We ran HSE06 hybrid DFT on Nb_Sn in TlHSnF₆ [P1] (1/4 substitution) (remark: doubtful: it includes the strain energy of another functional's geometry) and found that its substitution energy E_sub is -3.23 eV.
When the (10-11) surface of PdAu2Zn2 [R-3m] (10.8 Å film) is calculated with r2SCAN meta-GGA, the ⟨dNN⟩ is 2.588 Å, the extent of the slab's atomic coordinates along the surface normal is 9.775 Å and the minimum distance between any two atoms is 2.540 Å.
When the (001) surface plane of NaFeGe₂O₆ [C2/c] (10.5 Å thick film) is calculated with HSE06 hybrid DFT (remark: not the ground state), the calculated band gap is 1.72 eV.
When Te_S (next to 1 Cd and 3 Mg) in Mg₃Cd₄S₄Se₃ [P1] (1/8 substitution) is calculated with DFT (PBEsol), the substitution energy E_sub is 1.13 eV.
When the (112̄0) surface plane of Ta₄AuSiC₂ [P6̄m2] (4.8 Å thick film) is calculated with r2SCAN+D3(BJ), the electronic DOS in a window of about ±0.2 eV centered on the Fermi energy is 0.377 states/eV per atom.
We ran DFT-LDA on the (112̄0) surface plane of RbKZn₂P₂ (rubidium potassium zinc phosphide) [P3̄m1] (10.1 Å thick film) (remark: doubtful: it includes the strain energy of another functional's geometry) and found that its E_surf is 0.69 J/m2.
We ran HSE06 hybrid DFT on neutral V_F (site 1 of 6) in a sheet of CaSb₂F₁₂ (30 atoms/cell) (remark: doubtful) and found that its VBM depth below vacuum is 8.89 eV.
We ran HSE12s on a free-standing 2D crystal of Ge₃As₂P [C2/m] (layer count 2) and found that its electron affinity (EA) is 3.80 eV.